Computed values

When the (11-20) surface plane of sudburyite (palladium monoantimonide) (P6₃/mmc) is calculated with r2SCAN+rVV10, the WF is 4.80 eV.
When monoclinic KLaSiO₄ (P2₁/c) is calculated with r2SCAN, the density ρ is 4.62 g/cc, the formation energy ΔEcp relative to the most competing phases is -32 meV atom⁻¹ and the cohesive energy per atom is 6.15 eV atom⁻¹.
We ran r2SCAN on a (33-1)-oriented monoclinic Ni₂PtSi₆ surface (C2/c) (no spin) and found that its γ_surf is 1.11 J/m^2.
When monoclinic NaLiMgSiTe₄ (Pc) is calculated with the study of doping limits (r2SCAN, against HSE06's band edges), the p-type dopability limit above the valence band edge is 0.72 eV, the upper limit of the Fermi level under n-type doping, measured down from the CBM is 1.25 eV and the min(n-type doping limit below CBM, p-type doping limit above VBM) is 0.72 eV.
We ran r2SCAN on LaPaAl8C8 (P-1) and found that its volume is 12.4 Å³ per atom.
We ran r2SCAN on the (001) surface of Zr3SnC2Sb (P21/m) and found that its γ_surf is 0.20 J/m^2.
We ran HSE06 on orthorhombic Y₂OS₂ (Pnma) and found that its calculated smallest valence-to-conduction band separation at the same k-point is 2.44 eV and its calculated band gap including spin-orbit coupling is 2.40 eV.
We ran r2SCAN on orthorhombic B₂AsP (Cmmm) and found that its density ρ is 3.97 g/cc, its formation energy ΔEcp relative to the most competing phases is 162 meV atom⁻¹ and its cohesive energy per atom is 4.80 eV atom⁻¹.
We ran band alignment in G0W0 (on r2SCAN's bands) on a (001)-oriented monoclinic KMg₂ScO₄ surface (P2/m) and found that its ionisation potential of the most stable crystal face from one-shot GW is 2.66 eV and its G0W0 electron affinity is -4.55 eV.
We ran r2SCAN on monoclinic TmCuO₂ (P2/c) and found that its ΔEf is -2.65 eV atom⁻¹.
When tetragonal HgBe₂Te₃ (I-4m2) is calculated with r2SCAN+rVV10, the volume is 26.1 Å³ per atom.
When Sc3ZrN (R-3m) is calculated with r2SCAN, the modulus of elasticity in shear is 53 GPa and the elastic modulus (E) is 133 GPa.
When a (112)-oriented tetragonal Ta₂Ru₄SnGe surface (P4/mmm) is calculated with r2SCAN, the γ_surf is 1.67 J/m^2.
We ran r2SCAN on rhombohedral CoPdPt₂ (R-3m) and found that its volume is 14.3 Å³ per atom.
We ran HSE06 on Ba3Ir2O9 (R-3m) and found that its calculated E_gap is 1.97 eV.
We ran r2SCAN on tetragonal Na₂CdOsN₄ (I-42m) and found that its volume is 15.7 Å³ per atom.
When orthorhombic NbCoAl (Cmcm) is calculated with PBEsol, the net magnetic moment μ is 0.00 μB per atom.
We ran r2SCAN+U on triclinic W₉PoO₂₈(O₂) (P-1) and found that its density ρ is 7.30 g/cc and its formation energy ΔEcp relative to the most competing phases is 74 meV atom⁻¹.
We ran a calculation of effective masses (r2SCAN on HSE06's structure, without spin-orbit coupling) on CdSb2O4 (P42/mbc) and found that its energy of the lowest opposite-spin conduction state above the conduction band minimum is 0.00 eV, its energy of the next band above the CBM at the same k-point, relative to the CBM is 0.25 eV, its smallest separation ΔE_min to the next band for near-edge hole states is 0.00 eV, its minimum eigenvalue of the hole effective-mass tensor is 1.48 m_0, its hole effective mass in the heaviest direction is 2.05 m_0 and its splitting between the spin-up and spin-down valence band maxima is 0.00 eV.
We ran r2SCAN on a (101)-oriented orthorhombic TbIrSi surface (Pnma) and found that its WF is 2.85 eV.
When cubic Cu₄Al (P2₁3) is calculated with r2SCAN, the B0 is 146 GPa.
We ran r2SCAN on a (01-12)-oriented trigonal AlSi₃C₃N surface (P3m1) (remark: may be polar) and found that its γ_surf is 3.23 J/m^2.
When a (01-12)-oriented trigonal Ca₄Cu₂Te₃ surface (P-3m1) is calculated with PBEsol, the WF is 3.42 eV.
When a (112)-oriented tetragonal Mg₂CdTe₃ surface (P4₂/mmc) is calculated with r2SCAN+rVV10, the γ_surf is 0.25 J/m^2.
When hexagonal Ti₃PtC₂ (P6₃/mmc) is calculated with r2SCAN, the net magnetic moment μ is 0.00 μB per atom.
When a (112)-oriented tetragonal YPd₄AgHg surface (I-4m2) is calculated with r2SCAN, the WF is 4.37 eV.
When a (102)-oriented orthorhombic RbMnZnAs₂ surface (Pnma) is calculated with r2SCAN, the WF is 3.20 eV.
We ran r2SCAN on a (100)-oriented monoclinic Ag₈NbP₇N₁₆ surface (C2) and found that its ionization energy is 5.22 eV.
We ran r2SCAN on Ni3Ga2Ge (P-6m2) and found that its modulus of elasticity in shear is 76 GPa and its elastic modulus (E) is 196 GPa.
When trigonal MgCd₂O₃ (P-3m1) is calculated with r2SCAN, the calculated E_gap is 1.25 eV.
When the (001) surface of La3Ru2Zn2P (I4/mmm) is calculated with PET-MAD, on structures that it relaxed and DFT didn't (remark: on the La side of (001), next to La and Ru), the Ea(N₂(g) dissociative adsorption, MLIP//MLIP) is 0.45 eV, the energy barrier for N₂(ads) dissociation from a machine learning force field (MLFF), with structures optimised by the same model is 1.27 eV, the ETS for N₂ dissociation (relaxed and evaluated with an ML potential) is 0.45 eV and the E_ads(dissociated N₂, adjacent fragments, MLIP//MLIP) is -1.30 eV.
When a (10-12)-oriented hexagonal Ni₂Sn surface (P6₃/mmc) (no spin) is calculated with PBEsol, the γ_surf is 1.35 J/m^2.